DFT results

B2 RuSi was studied in MACE-MPA-0 (machine-learned potential), where its longitudinal speed of sound in a polycrystal equals 7.414 km/s, its transverse speed of sound in a polycrystal equals 3.744 km/s and its elastic Debye temperature equals 536.9 K.
Within PET-OMat-S (machine-learned potential), cubic FePd3 [Pm-3m] (in the Ni3Fe lattice) is found to have a longitudinal speed of sound in a polycrystal of 8.068 km/s, a transverse speed of sound in a polycrystal of 3.670 km/s and an elastic Debye temperature of 553.7 K.